Simulation summary

When a surface O atom (bonded to H and Si, and to Ti of the adsorbate; level with the adsorbate-free surface's top heavy atom) beside intact adsorbed TiI4 on (101)-oriented α-cristobalite SiO₂ with a single-silanol surface concentration of 4.9 × 10¹⁴ cm⁻² (at a coverage of 0.61/nm²) is calculated with r2SCAN on r2SCAN+rVV10 geometries, the ground-state Bader charge of O is -1.50 e and the q_Bader(O) with the core hole (hole charge included) is -1.09 e.